clean m-HfO$_2$(001), C atom (in C5HF6O2; bonded to H and 2 C) of reacted hexafluoroacetylacetone (enol) (split into C5HF6O2 (on Hf and O) and H (on O)), coverage 0.95 per nm²
functional: r2SCAN+rVV10
remark: the surface is metastable, as it has a lower form; other products may be lower
bond length C-H: 1.08 Å
shortest bond length C-C: 1.34 Å
longest bond length C-C: 1.51 Å
height above the adsorbate-free surface's top heavy atom: 2.1 Å

α-cristobalite SiO$_2$(101) slab terminated by 2.4 Me3SiO and 2.4 OH groups per nm² of surface, C atom (in a molecule with no bond to the surface; bonded to 3 H and O) of intact adsorbed Hf(MeCp)2Me(OMe), coverage 0.61 per nm²
functional: r2SCAN+rVV10
remark: one of several forms of this termination
bond length C-H: 1.10 Å
bond length C-O: 1.39 Å
height above the adsorbate-free surface's top heavy atom: -0.9 Å

(0001)-oriented wurtzite-phase ZnO, surface-hydroxylated to 5.6 bridging OH groups/nm², C atom (bonded to 2 H and C, and to Zn of the surface) of intact adsorbed C2H4, coverage 0.92 per nm²
functional: r2SCAN+rVV10
remark: the slab has an unscreened polarization field; a bond of the surface opens
bond length C-H: 1.10 Å
bond length C-C: 1.52 Å
bond length C-Zn (to the surface): 2.01 Å
height above the adsorbate-free surface's top heavy atom: 0.9 Å

amorphous Al2O3 with 7.2 F per nm², C atom (bonded to 3 H and Pt; one of 3 alike) of intact adsorbed Pt(MeCp)Me3, coverage 0.90 per nm²
functional: r2SCAN+rVV10
remark: one small patch, and a learned potential made the glass; the surface is metastable, as it has a lower form
bond length C-H: 1.09 Å
bond length C-Pt: 2.05 Å
height above the adsorbate-free surface's top heavy atom: 3.7 Å

hydroxylated monoclinic ZrO2(-111), with 4.5 bridging OH per nm², C atom (bonded to 3 H and C; one of 4 alike) of intact adsorbed SiH2(NEt2)2, coverage 0.75 per nm²
functional: r2SCAN+rVV10
remark: a bond of the surface opens
bond length C-H: 1.09 Å
bond length C-C: 1.52 Å
height above the adsorbate-free surface's top heavy atom: 3.0 Å

hydroxylated hexagonal La$_2$O$_3$(0001) with a surface OH concentration of 10.0 × 10¹⁴ cm⁻², C atom (in C7H11HfN; bonded to 3 H and N; one of 2 alike) of the adsorbed product of the step O-H* + O-Hf(C5H5)(NMe2)2* → (O)2Hf(C5H5)(NMe2)* + HNMe2 (earlier: HfCp(NMe2)3 binds at O-H and loses NMe2 as HNMe2), coverage 0.83 per nm²
functional: r2SCAN+rVV10
remark: one of several forms of this termination; the surface is metastable, as it has a lower form; the product may have lower forms
bond length C-H: 1.10 Å
bond length C-N: 1.46 Å
height above the adsorbate-free surface's top heavy atom: 2.5 Å

Ta$_2$O$_5$ (amorphous, 4.7 surface OH per nm²), C atom (in C3H8AlO2; bonded to 3 H and C; one of 2 alike) of the adsorbed product of the step O-AlMe(OiPr)* + H2O → O-Al(OH)(OiPr)* + CH4 (earlier: AlMe2(OiPr) monomer binds at O-H and loses Me as CH4), coverage 0.79 per nm²
functional: r2SCAN+rVV10
remark: one small patch, and a learned potential made the glass; the surface is metastable, as it has a lower form; the product may have lower forms
bond length C-H: 1.09 Å
bond length C-C: 1.52 Å
height above the adsorbate-free surface's top heavy atom: 3.2 Å

bare (0001)-oriented ruthenium surface, C atom (bonded to H, 2 C and Hf; one of 5 alike) of intact adsorbed HfCp2Cl2, coverage 0.99 per nm²
functional: r2SCAN+rVV10
remark: partly dissociated, with a bond stretched by over 18%
bond length C-H: 1.08 Å
bond length C-C: 1.41 Å
bond length C-Hf: 2.55 Å
height above the adsorbate-free surface's top heavy atom: 3.2 Å

bare bixbyite Y2O3(111), C atom (in C5HF6O2; bonded to H and 2 C) of reacted hexafluoroacetylacetone (enol) (split into C5HF6O2 (on Y) and H (on O)), coverage 0.52 per nm²
functional: r2SCAN+rVV10
remark: other products may be lower
bond length C-H: 1.08 Å
shortest bond length C-C: 1.39 Å
longest bond length C-C: 1.40 Å
height above the adsorbate-free surface's top heavy atom: 2.3 Å

distorted cubic TaN(100) without adsorbates, C atom (bonded to 2 H, N and C; one of 4 alike) of intact adsorbed Hf(NEtMe)4, coverage 0.65 per nm²
functional: r2SCAN+rVV10
remark: the thin slab distorts; the surface is metastable, as it has a lower form
bond length C-H: 1.10 Å
bond length C-N: 1.49 Å
bond length C-C: 1.52 Å
height above the adsorbate-free surface's top heavy atom: 2.6 Å

bare Co(0001), C atom (bonded to 2 H, C and S) of intact adsorbed BuSH, coverage 1.19 per nm²
functional: r2SCAN+rVV10
remark: at best metastable, as a reacted form is lower
bond length C-H: 1.09 Å
bond length C-C: 1.52 Å
bond length C-S: 1.85 Å
height above the adsorbate-free surface's top heavy atom: 3.2 Å

bare Ge(100), with buckled dimers (p(2×2)), C atom (in C4H12NSi; bonded to 2 H, N and C; one of 2 alike) of the adsorbed product of the step SiH2(NEt2)2 → SiH2(NEt2)* + NEt2*, coverage 0.78 per nm²
functional: r2SCAN+rVV10
remark: the product may have lower forms
bond length C-H: 1.10 Å
bond length C-N: 1.46 Å
bond length C-C: 1.52 Å
height above the adsorbate-free surface's top heavy atom: 2.9 Å

bare Cu(100), C atom (bonded to H and 2 C, and to Cu of the surface; one of 5 alike) of intact adsorbed aniline, coverage 0.99 per nm²
functional: r2SCAN+rVV10
bond length C-H: 1.09 Å
shortest bond length C-C: 1.41 Å
longest bond length C-C: 1.42 Å
bond length C-Cu (to the surface): 2.24 Å
height above the adsorbate-free surface's top heavy atom: 2.2 Å

bare β-Si3N4(0001), C atom (in C6H17N2Si; bonded to 3 H and N; C-N 1.49 Å) of reacted SiMe2(NMe2)2 (split into C6H17N2Si (on N and Si) and H (on N)), coverage 0.67 per nm²
functional: r2SCAN+rVV10
remark: the surface is metastable, as it has a lower form; other products may be lower
bond length C-H: 1.09 Å
height above the adsorbate-free surface's top heavy atom: 1.9 Å

clean silicon (111) surface with its 2×2 adatom–rest-atom reconstruction, C atom (bonded to 2 H, O and C) of intact adsorbed EtOH, coverage 0.65 per nm²
functional: r2SCAN+rVV10
remark: the real surface's full reconstruction is left out
bond length C-H: 1.09 Å
bond length C-O: 1.48 Å
bond length C-C: 1.50 Å
height above the adsorbate-free surface's top heavy atom: 2.6 Å

Mo(110)-(2×1)-O (θ = 1/2, 3-fold hollow sites), C atom (in C9H21O3Ti; bonded to H, O and 2 C; one of 3 alike) of reacted Ti(OiPr)4 (split into C9H21O3Ti (on Mo and O) and C3H7O (on Mo)), coverage 0.55 per nm²
functional: r2SCAN+rVV10
remark: other products may be lower
bond length C-H: 1.10 Å
bond length C-O: 1.45 Å
bond length C-C: 1.51 Å
height above the adsorbate-free surface's top heavy atom: 2.0 Å

bare Ta(110), C atom (in C5H12AlO; bonded to 3 H and Al) of reacted AlMe2(OiPr) (split into C5H12AlO (on Ta) and H (on Ta)), coverage 0.81 per nm²
functional: r2SCAN+rVV10
remark: other products may be lower
bond length C-H: 1.09 Å
bond length C-Al: 1.96 Å
height above the adsorbate-free surface's top heavy atom: 4.1 Å

Ir(111) with a quarter monolayer of O adsorbed at fcc hollows in a (2×2) pattern, C atom (in C7H9; bonded to H and 2 C; C-C 1.39 to 1.44 Å) of the adsorbed product of the step Ru(EtCp)2 → Ru(EtCp)* + EtCp*, coverage 0.98 per nm²
functional: r2SCAN+rVV10
remark: the product may have lower forms
bond length C-H: 1.08 Å
height above the adsorbate-free surface's top heavy atom: 1.8 Å

clean (001) face of TiSi$_2$ in the C54 structure, C atom (bonded to H, O and 2 C; one of 4 alike) of intact adsorbed Ti(OiPr)4, coverage 0.64 per nm²
functional: r2SCAN+rVV10
remark: the thin slab distorts; the surface is metastable, as it has a lower form
bond length C-H: 1.10 Å
bond length C-O: 1.45 Å
shortest bond length C-C: 1.51 Å
longest bond length C-C: 1.52 Å
height above the adsorbate-free surface's top heavy atom: 3.0 Å

bare zinc-blende ZnS(110), C atom (bonded to 3 H and Si; one of 3 alike) of intact adsorbed SiMe3(NMe2), coverage 0.82 per nm²
functional: r2SCAN+rVV10
bond length C-H: 1.09 Å
bond length C-Si: 1.86 Å
height above the adsorbate-free surface's top heavy atom: 3.4 Å